Simulation summary

Formula  Space group  System  Method  Remark  Result
wollastonite (CaSiO3)  P-1  -  r²SCAN  -  average surface energy of the equilibrium crystal shape 1.12 J/m²; fraction of the Wulff shape covered by the predominant {hkl} family 38 %; particle flatness (Wulff model) 1.54; elongation of the Wulff shape 1.04; equilibrium crystal shape (ECS) sphericity Ψ 0.87; formation energy of a 5-nanometer particle -3.150 eV/atom
Ru3Ir  Pm-3m  -  r²SCAN  -  average surface energy of the equilibrium crystal shape 2.81 J/m²; particle flatness (Wulff model) 1; elongation of the Wulff shape 1; equilibrium crystal shape (ECS) sphericity Ψ 0.92; formation energy of a 5-nanometer particle 0.338 eV/atom
PbTaZr₂LuC₃  P6₃mc  -  r²SCAN  -  average surface energy of the equilibrium crystal shape 1.68 J/m²; fraction of the Wulff shape covered by the predominant {hkl} family 35 %; particle flatness (Wulff model) 1.2; elongation of the Wulff shape 1; equilibrium crystal shape (ECS) sphericity Ψ 0.88; formation energy of a 5-nanometer particle -0.603 eV/atom
KNi4P3  P4/mmm  -  r²SCAN  -  average surface energy of the equilibrium crystal shape 0.71 J/m²; fraction of the Wulff shape covered by the predominant {hkl} family 45 %; particle flatness (Wulff model) 2.4; elongation of the Wulff shape 1; equilibrium crystal shape (ECS) sphericity Ψ 0.83; formation energy of a 5-nanometer particle -0.441 eV/atom
Nd₁₂NaTe₁₄  Pmm2  -  r²SCAN+rVV10  -  average surface energy of the equilibrium crystal shape 0.43 J/m²; fraction of the Wulff shape covered by the predominant {hkl} family 62 %; particle flatness (Wulff model) 2.93; elongation of the Wulff shape 1.06; equilibrium crystal shape (ECS) sphericity Ψ 0.73; formation energy of a 5-nanometer particle -1.511 eV/atom
foordite (Nb₂SnO₆)  -  -  r²SCAN  -  average surface energy of the equilibrium crystal shape 0.62 J/m²; fraction of the Wulff shape covered by the predominant {hkl} family 38 %; particle flatness (Wulff model) 1.48; elongation of the Wulff shape 1.16; equilibrium crystal shape (ECS) sphericity Ψ 0.88; formation energy of a 5-nanometer particle -2.518 eV/atom
BeSrGe  P6₃/mmc  -  r²SCAN  -  average surface energy of the equilibrium crystal shape 0.93 J/m²; fraction of the Wulff shape covered by the predominant {hkl} family 42 %; particle flatness (Wulff model) 1; elongation of the Wulff shape 1.25; equilibrium crystal shape (ECS) sphericity Ψ 0.94; formation energy of a 5-nanometer particle -0.288 eV/atom
Ni₃TeO₆  Ia-3  -  r²SCAN+U  -  average surface energy of the equilibrium crystal shape 1.24 J/m²; particle flatness (Wulff model) 1; elongation of the Wulff shape 1; equilibrium crystal shape (ECS) sphericity Ψ 0.92; formation energy of a 5-nanometer particle -1.121 eV/atom
CsTi24O6N21  P-31m  face: (2 -1 6)  r²SCAN  -  average surface energy of the equilibrium crystal shape 0.63 J/m²; fraction of the Wulff shape covered by the predominant {hkl} family 65 %; particle flatness (Wulff model) 4.22; elongation of the Wulff shape 1; equilibrium crystal shape (ECS) sphericity Ψ 0.62; formation energy of a 5-nanometer particle -2.081 eV/atom
Zn₃HgBaTe₅  P2₁3  -  r²SCAN+rVV10  -  average surface energy of the equilibrium crystal shape 0.41 J/m²; particle flatness (Wulff model) 1; elongation of the Wulff shape 1; equilibrium crystal shape (ECS) sphericity Ψ 0.97; formation energy of a 5-nanometer particle -0.615 eV/atom
RuLi₄H₆  P4/mnc  face: (0 0 1)  r²SCAN+rVV10  -  average surface energy of the equilibrium crystal shape 0.71 J/m²; fraction of the Wulff shape covered by the predominant {hkl} family 68 %; particle flatness (Wulff model) 1; elongation of the Wulff shape 1; equilibrium crystal shape (ECS) sphericity Ψ 0.91; formation energy of a 5-nanometer particle -0.423 eV/atom
Hf3MnHg2  P4/nmm  -  r²SCAN  -  average surface energy of the equilibrium crystal shape 1.24 J/m²; fraction of the Wulff shape covered by the predominant {hkl} family 39 %; particle flatness (Wulff model) 1.79; elongation of the Wulff shape 1; equilibrium crystal shape (ECS) sphericity Ψ 0.87; formation energy of a 5-nanometer particle 0.110 eV/atom
Zr2Nb2Si4Sb2SeS  P4mm  -  r²SCAN  -  average surface energy of the equilibrium crystal shape 0.70 J/m²; fraction of the Wulff shape covered by the predominant {hkl} family 67 %; particle flatness (Wulff model) 4.31; elongation of the Wulff shape 1; equilibrium crystal shape (ECS) sphericity Ψ 0.66; formation energy of a 5-nanometer particle -0.711 eV/atom
WRbO₃  Pm-3m  -  r²SCAN  -  average surface energy of the equilibrium crystal shape 0.85 J/m²; particle flatness (Wulff model) 1; elongation of the Wulff shape 1; equilibrium crystal shape (ECS) sphericity Ψ 0.97; formation energy of a 5-nanometer particle -2.138 eV/atom
MgFe17Zn8  P4/m  -  r²SCAN  -  average surface energy of the equilibrium crystal shape 1.72 J/m²; fraction of the Wulff shape covered by the predominant {hkl} family 34 %; particle flatness (Wulff model) 1; elongation of the Wulff shape 1.16; equilibrium crystal shape (ECS) sphericity Ψ 0.94; formation energy of a 5-nanometer particle 0.184 eV/atom
Ti₁₀C₉Bi  P3m1  -  r²SCAN  -  average surface energy of the equilibrium crystal shape 0.31 J/m²; fraction of the Wulff shape covered by the predominant {hkl} family 93 %; elongation of the Wulff shape 1
KC₄Bi₂Se  P2/m  -  r²SCAN+rVV10  -  average surface energy of the equilibrium crystal shape 0.43 J/m²; fraction of the Wulff shape covered by the predominant {hkl} family 78 %; particle flatness (Wulff model) 6.63; elongation of the Wulff shape 1.02; equilibrium crystal shape (ECS) sphericity Ψ 0.54; formation energy of a 5-nanometer particle -0.154 eV/atom
Os₄Ni₂Ca₂KP₆  I4/mmm  -  r²SCAN  -  average surface energy of the equilibrium crystal shape 0.78 J/m²; fraction of the Wulff shape covered by the predominant {hkl} family 60 %; particle flatness (Wulff model) 3.51; elongation of the Wulff shape 1; equilibrium crystal shape (ECS) sphericity Ψ 0.73; formation energy of a 5-nanometer particle -0.575 eV/atom
Sn₂V₂Ti₇C₈  P-3m1  -  r²SCAN  -  average surface energy of the equilibrium crystal shape 1.16 J/m²; fraction of the Wulff shape covered by the predominant {hkl} family 65 %; particle flatness (Wulff model) 3.55; elongation of the Wulff shape 1; formation energy of a 5-nanometer particle -0.631 eV/atom
HgHf₃B₅  P-3m1  -  r²SCAN  -  average surface energy of the equilibrium crystal shape 1.79 J/m²; fraction of the Wulff shape covered by the predominant {hkl} family 52 %; particle flatness (Wulff model) 2.77; elongation of the Wulff shape 1; formation energy of a 5-nanometer particle -0.700 eV/atom
Tl₂Sc₁₁B₂₀  P-6m2  -  r²SCAN  -  average surface energy of the equilibrium crystal shape 0.88 J/m²; fraction of the Wulff shape covered by the predominant {hkl} family 77 %; particle flatness (Wulff model) 6.35; elongation of the Wulff shape 1; formation energy of a 5-nanometer particle -0.683 eV/atom
Tl3SbTe3  P213  -  r²SCAN+rVV10  -  average surface energy of the equilibrium crystal shape 0.32 J/m²; fraction of the Wulff shape covered by the predominant {hkl} family 40 %; particle flatness (Wulff model) 1; elongation of the Wulff shape 1; equilibrium crystal shape (ECS) sphericity Ψ 0.95; formation energy of a 5-nanometer particle -0.191 eV/atom
Fe₂O₁₃N₄  C2  -  r²SCAN+U+rVV10  with most of the surface rearranged  average surface energy of the equilibrium crystal shape 0.26 J/m²; particle flatness (Wulff model) 1.11
Li2Co12Ni7  P3m1  -  r²SCAN  -  average surface energy of the equilibrium crystal shape 1.51 J/m²; fraction of the Wulff shape covered by the predominant {hkl} family 52 %; particle flatness (Wulff model) 2.05; elongation of the Wulff shape 1; formation energy of a 5-nanometer particle 0.173 eV/atom